First-principles data

formula; symmetry; case; theory; remark; result; measured
MoSi2(100) slab; I4/mmm, no. 139; axes: 3.2 × 3.2 × 7.9 Å; optB88-vdW//rev-vdW-DF2; not checked against measurements; vacuum work function 5.00 eV; MoSi2 (I4/mmm): work function = 4.73 eV
gaseous NI2⁺; -; cation of: nitrogen diiodide; ωB97M-V//ωB97X-D3(BJ); a ground state's spin is unsure; ground-state 2S + 1 value 3; -
a regular Al-O bond near the interface of Al2O3 on Al0.25Ga0.75N(0001); -; 1.6 Å into the amorphous Al2O3 from interface 1, the Ga face, (0001), of Al0.25Ga0.75N against Al2O3, total charge 0, reaction: Al-O + H2 → Al-H + H-O; r2SCAN+rVV10; "one path at one site in one model; the end is hardly a minimum; not checked against measurements"; ΔE_FS vs. neutral site + H2(g) 2.02 eV; -
[TiO(SO4)(H2O)4] (solvent: water); -; "distorted octahedral, singlet, ligand bound by 1 sulfuryl O; ligand, in any protonation state: sulfate"; ωB97M-V/SMD//B3LYP-D4 with no outer waters; -; "IAO partial charge of Ti 1.42 e; IAO charge on the SO4 ligand -1.43 e; IAO atomic charge of the oxido ligand -0.61 e; mean IAO fragment charge per aquo ligand 0.16 e; most positive IAO partial charge among the hydrogen atoms 0.453 e"; -
gas-phase dissociative electron attachment e⁻ + GeH3(OSiMe3) → GeH3⁻ + OSiMe3; -; -; B2GP-PLYP-D3(BJ)//ωB97X-D3(BJ); not checked against measurements; E_th (thermochemical, 0 K) 3.02 eV; -
hydroxyl-terminated bixbyite In2O3(111) with 3.4 bridging OH groups per square nanometer; -; "N atom (in C9H24HfN3; bonded to 2 C and Hf; accepting an H bond from O) of the adsorbed product of the step O-H* + Hf(NEtMe)4 → O-Hf(NEtMe)3* + HNEtMe, adsorbed at a surface density of 0.56 × 10¹⁴ per cm²"; r2SCAN on r2SCAN+rVV10 geometries; "the product may have lower forms; less sure, as electrons probably drifted into a level that the hole pulls down"; "N Bader charge (core-hole state, incl. hole charge) -1.21 e; screening electrons gained by the adsorbate with the core hole (Bader count, which overstates charge transfer) 0.21"; -
bare Ru(0001) surface; -; "reaction [CHO2]* + Hf(NMe2)4 → NMe2* + [CHO2]Hf(NMe2)3* (Hf(NMe2)4 = tetrakis(dimethylamido)hafnium) at a full inhibitor layer of HCOOH (bound by HCOOH → CHO2* + ½ H2; 7.6 per nm²), less one molecule per cell,, supercell area of 1.57 nm²"; rev-vdW-DF2//r2SCAN+rVV10; not checked against measurements; energy of the adsorbed products relative to the separated reactants -0.65 eV; -
amorphous In-Ga-Zn oxide (In:Ga:Zn = 1:4:1); -; O atom (bonded to 1 In and 2 Ga at 1.87 to 2.24 Å), defect-free, quenched sample 2; r2SCAN with semicore states; "such values missed their lab check; a learned potential made the glass"; nuclear quadrupole coupling constant C_Q of ¹⁷O 4.71 MHz; -
isolated Ir atom on suspended single-layer h-BN containing a V_B, strained 2% biaxially in tension; -; -; rev-vdW-DF2 on r2SCAN+rVV10 geometries; "not checked against measurements; leaving the opening costs more"; energy barrier for passing through the monolayer from the landing site 1.68 eV; -
gas-phase reaction Hf(N(CH3)2)3Cp + SiH3OH → Hf(N(CH3)2)3(OSiH3) + CpH; -; "second reactant: a molecular model of a lone silanol, in its smallest model; surface modeled: silica"; ωB97M-V//ωB97X-D3(BJ); -; "Eckart tunnelling factor κ at 100 °C for the highest TS 2.4; Eckart tunnelling factor κ at 200 °C for the highest TS 1.7; Eckart tunnelling factor κ at 300 °C for the highest TS 1.4; Eckart tunnelling factor κ at 400 °C for the highest TS 1.3"; -
PtSi; Pnma, no. 62; free-standing wire, 0.76 nm across and running along [001],, 18-atom Pt9Si9 repeat unit; DFT-r2SCAN; partly reconstructed from the ideal cut; smeared DOS at E_F (Fermi level inside the gap) 0.108 states/(eV atom); -
TaHCp adsorbed on Si-terminated TaSi2(10-12); -; -; rev-vdW-DF2; -; "shortest Ta-Si distance (adsorbate Ta, surface Si) 2.55 angstrom; d_min(Ta_ads-Ta_surf) 2.87 angstrom; shortest H-Ta distance (adsorbate H, surface Ta) 1.96 angstrom; maximum Ta–C bond distance in the adsorbate 2.43 angstrom; maximum C-C bond length within the adsorbate 1.43 angstrom; d_Ta–H of the adsorbed species 1.86 angstrom"; -
HCl* + O* → OH* + Cl* on the mixed aluminum–nickel-terminated (110) surface of NiAl; -; -; harmonic transition-state theory on r2SCAN+rVV10//rev-vdW-DF2; the same calculation in rev-vdW-DF2 missed its lab check on barriers; common logarithm of the rate constant of the back reaction in s⁻¹ per site, at 300 °C and unit coverages 6.1; -
the reaction RhCl3* → RhCl2* + Cl* on Si-terminated MnP-type RhSi(011) (axes b < a < c); -; -; optB88-vdW//rev-vdW-DF2; "the same calculation in rev-vdW-DF2 missed its lab check; the barrier may be too low, as DFT didn't follow the whole path; it probably has a faster way to split"; "activation energy (E_a) relative to the adsorbed reactant state 0.39 eV; saddle-point energy with respect to the gaseous reactant -4.44 eV"; -
the gas-phase dissociative ionization e⁻ + Hf(OMe)4(PH3) → Hf(OMe)3(PH3)⁺ + OCH3 + 2 e⁻; -; -; PBE0-D3(BJ)//ωB97X-D3(BJ); not checked against measurements; E_th (thermochemical, 0 K) 9.27 eV; -
amorphous InGaZnO4 of low density (5.53 g/cm³); -; "Zn atom (bonded to 4 O; 2.66 Å from the defect) at interstitial H (charge -1; as H on metal; nearest metals In at 1.7 Å, Zn at 2.7 Å, In at 2.7 Å, Zn at 3.9 Å and Ga at 3.9 Å)"; LAK on r2SCAN geometries; "such values missed their lab check; a learned potential made the glass; usually not the lowest form at this charge; includes a lasting rearrangement of the glass"; C_Q(⁶⁷Zn) 33.5 MHz; -